Calculated properties

An ultrathin sheet of HfSn$_{3}$Se$_{6}$S$_{2}$ (in-plane strain: -1.5%, biaxial) was studied in PBE0@PBE, where its ionisation energy equals 6.80 eV.
Within PBE, an ultrathin sheet of PbCl$_{2}$ (uniaxial Δa/a$_{0}$ = +1%, with a the shortest lattice vector) is found to have an ionisation energy of 7.45 eV.
Within LDA, an ultrathin sheet of ZrSnS$_{4}$ (in-plane strain: -1%, biaxial) is found to have an ionisation energy of 6.55 eV.
An ultrathin sheet of NiO$_{2}$ (in-plane strain: +1.5%, biaxial) was studied in PBEsol, where its ionisation energy equals 8.03 eV.
Within rSCAN, an ultrathin sheet of GeSb$_{2}$Te$_{4}$ (uniaxial Δa/a$_{0}$ = +4%, with a the shortest lattice vector) (remark: doubtful) is found to have an ionisation energy of 4.84 eV.
An ultrathin sheet of ordered MoSe$_{0.5}$Te$_{1.5}$ (uniaxial strain ε$_{yy}$ = -0.5%, y in-plane and ⊥ shortest lattice vector) was studied in HSE06 (remark: doubtful), where its ionisation energy equals 5.15 eV.
Within r²SCAN, a sheet of GeBiSbTe4 (+0.75% uniaxial strain along a shortest lattice vector) (remark: doubtful) is found to have an ionisation energy of 5.26 eV.
A sheet of PtSSe was studied in LDA (remark: doubtful), where its ionisation energy equals 6.51 eV.